O vacancy with added H near the amorphous HfO2/amorphous SiO2 interface, in the amorphous SiO2, 0.8 Å away from interface 1; r2SCAN meta-GGA (remark: one site in one model; a metastable level in HSE06; includes a wider rearrangement of the stack; the same calculation in HSE06 missed its lab check); (0/-1) charge transition level above the VBM of amorphous HfO2: 1.99 eV
near-interfacial O_i defect in an a-HfO2/a-Al2O3 stack, charge-dependent bonding (+2: 2 Al + 1 O, -2: 4 Al), 1.8 Å within a-HfO2 from interface 1; HISS (remark: one site in one model; a metastable level in HSE06; the defect moves or rebonds away from this site; not converged with the cell's size; its depth differs with its charge; the same calculation in HSE06 missed its lab check); (0/-1) charge transition level above the VBM of amorphous HfO2: 3.15 eV